Task: estimate the HSE06 on r2SCAN geometries result for a Ga atom (bonded to 4 O; 3.59 Å from the defect) at an O vacancy holding one H (charge +1; as H on metal; the missing O was bonded to 3 In and 1 Ga; nearest metals In at 2.2 Å, Ga at 2.3 Å, In at 2.3 Å, In at 2.7 Å and Ga at 3.6 Å) in amorphous-phase InGaZnO4 (remark: such values missed their lab check; a learned potential made the glass).
Answer: ⁷¹Ga quadrupole coupling constant (C_Q) -9.6 MHz